Computed values

## Nb6WIr (space group Amm2, #38), Sn at the Nb position (SnNb) (site 1 of 4), on 1 of 24 sublattice sites
r2SCAN results
density of states N(E) averaged over approximately E_F ± 0.4 eV: 0.634 states/eV per atom

## TlCr5Se8 (space group C2/m), neutral Se-on-Cr antisite (site 1 of 3), 28-atom cell, from the pure elements
r2SCAN results
formation energy: 3.62 eV

## BaCoSi2 (space group Pmmn, #59), Y at the Ba position (YBa), on 1 of 8 sublattice sites
PBEsol results
substitution energy E_sub: -0.29 eV

## Y3PdAl5 (space group P-62m), (10-10) surface, 6.0 Å film
r2SCAN results
WF: 3.21 eV

## BeZn2SeTe2 (space group P3m1, #156), (11-20)-oriented surface, 6.1 Å slab
r2SCAN results
valence band maximum below the vacuum level: 5.76 eV

## NdSb2O4I (space group P4/mmm, #123)
r2SCAN results
net spin moment: 0.38 Bohr magnetons per atom

## Hf4Sb2AsP (space group P-3m1), neutral As interstitial, 32-atom cell, from the pure elements
r2SCAN results
formation energy: 3.66 eV

## H2HgNCl (space group Pmma, #51), sheet, N = 2 layers
sX-LDA results
CBM depth below vacuum: 6.59 eV